- BCa2N3Sr (No. 123): HSE06 theoretical minimum direct band gap 0.92 eV
- MgPt3O6 (Cmmm): r2SCAN B_0 212 GPa
- InLu15O16Se8 (No. 8): r2SCANh average volume per atom 16.2 Å³ per atom
- Al2GeMgN4 (No. 31): HSE06 theoretical energy band gap 4.85 eV
- ruarsite (RuAsS) (P21/c), (100) surface: r2SCAN E_surf 1.27 J/m^2
- Nb6Pd7 (No. 166): r2SCAN ρ 10.14 g/cm^3, E_hull (compound itself excluded from the hull) 199 meV/atom, cohesive energy 5.34 eV/atom, total DOS at the Fermi energy 0.92 per eV per atom
- MgMnO3 (R-3): r2SCAN+U average volume per atom 9.7 Å³ per atom
- InPTeZn (No. 160): derived from a search for surface states (r2SCAN+rVV10) semi-local surface gap normalised to the bulk value, E_g,surf/E_g,bulk 97 %
- ordered Hf0.5Ti1.5Sb (No. 107): r2SCAN Wulff shape elongation 1, particle flatness (Wulff model) 1.138, mean surface energy of the equilibrium morphology 1.37 J/m^2, formation energy of a 5 nm nanoparticle -0.331 eV/atom, sphericity (Wulff construction) 0.92
- B2Nb3 (No. 127), (111) face: r2SCAN work function 4.37 eV [lab value: B2Nb3 (P4/mbm): work function 3.37 eV (298 K)]
- ErCoC2 (Amm2), (102) surface, no spin: r2SCAN E_surf 1.85 J/m^2
- FLaO3Si (No. 190): r2SCAN depth of the hole polaron level 2.19 eV, STH binding energy 0.815 eV
- Cu2Se2SnTe2Zn (No. 42): r2SCAN+rVV10 average volume per atom 25.4 Å³ per atom
- CuInOS (C2/m): r2SCAN theoretical energy band gap 0.00 eV
- BaBiO(BO3) (Pnma): r2SCAN shear modulus 31 GPa, elastic modulus 77 GPa
- ordered CdSe0.75S0.25 (No. 31), Sn-on-Se substitution: the study of a defect (r2SCAN+rVV10, along one configuration coordinate) defect luminescence FWHM at 300 K 0.41 eV, defect Huang-Rhys factor S 50.0